DFT results

According to r2SCAN+rVV10, monolayer WSe2 under 1.5% of biaxial tension (remark: a thin slab's edges, which may be those of its other face) has a valence band maximum relative to the vacuum level of -5.41 eV and a conduction band minimum relative to the vacuum level of -3.90 eV.